{"formula": "CaEu3N2", "sg": "R3m, rhombohedral", "xc": "r2SCAN+U", "energy of the trivalent state above the divalent one [eV per ion]": 0.49, "shrinkage in volume from the divalent to the trivalent state [%]": 12.7}
{"formula": "Hf4Ru7As6", "sg": "Im-3m, cubic", "xc": "PBE", "calculated band gap [eV]": 0.00}